{"formula": "spinel CdGa2O4", "sg": "Fd-3m", "measured": "formation enthalpy = -1355 kJ/mol (298 K)", "xc": "r2SCAN", "remark": "doubtful: it includes the strain energy of another functional's geometry", "enthalpy of formation [eV/atom]": -1.9}
{"formula": "Ca₃SiS", "sg": "P3m1, #156", "xc": "r2SCAN", "enthalpy of formation [eV/atom]": -1.0}
{"formula": "Al₄C₂Si", "sg": "R3m, #160", "xc": "r2SCAN+rVV10", "remark": "doubtful: it includes the strain energy of another functional's geometry", "enthalpy of formation [eV/atom]": 0.2}
{"formula": "W₂MoGe₂Si₄", "sg": "Cm, #8", "xc": "PBEsol", "enthalpy of formation [eV/atom]": -0.4}
{"formula": "HfTi₃N₄", "sg": "R3̄m, #166", "xc": "SCAN", "remark": "doubtful: it includes the strain energy of another functional's geometry", "enthalpy of formation [eV/atom]": -2.0}
{"formula": "one-dimensional long-period superstructure PdCu3", "sg": "P4/mmm", "xc": "PBE", "enthalpy of formation [eV/atom]": -0.1}
{"formula": "Mg₂CrNO₆", "sg": "Cmcm, #63", "xc": "PBE+U", "enthalpy of formation [eV/atom]": -1.7}
{"formula": "BaZrS₃", "sg": "P6₃/mmc, #194", "xc": "PBE", "remark": "doubtful: it includes the strain energy of another functional's geometry", "enthalpy of formation [eV/atom]": -1.8}
{"formula": "YSc₃InN₅", "sg": "R3m, #160", "xc": "PBEsol", "enthalpy of formation [eV/atom]": -1.6}
{"formula": "Tm₂Hf₂Mn₄Si₇", "sg": "I4/mmm, #139", "xc": "PBE", "enthalpy of formation [eV/atom]": -0.6}
{"formula": "La₄InSnPb₄", "sg": "P4/m, #83", "xc": "r2SCAN", "enthalpy of formation [eV/atom]": -0.7}
{"formula": "HfZr₃S₈", "sg": "P4̄3m, #215", "xc": "PBE", "enthalpy of formation [eV/atom]": -1.4}
{"formula": "NaSnP", "sg": "P6₃mc, #186", "xc": "r2SCAN", "enthalpy of formation [eV/atom]": -0.4}
{"formula": "CuPt-ordered Ga₂PAs", "sg": "R3m, #160", "xc": "r2SCAN", "remark": "doubtful: it includes the strain energy of another functional's geometry", "enthalpy of formation [eV/atom]": -0.5}
{"formula": "LaScAlN3", "sg": "P3m1", "xc": "PBEsol", "enthalpy of formation [eV/atom]": -1.4}
{"formula": "MoRe2O9", "sg": "P4/mmm", "xc": "PBE", "enthalpy of formation [eV/atom]": -1.8}